DFT results

DD-RSH-CAM predicts that Mg_B in cubic BAs in No. 216 has a distance from the Mg atom to its nearest neighbour, As (charge 0) of 2.32 Å, a displacement of the Mg atom from the lattice site (charge 0) of 0.05 Å, a distance from the Mg atom to its nearest neighbour, As (charge -1) of 2.30 Å and a displacement of the Mg atom from the lattice site (charge -1) of 0.01 Å.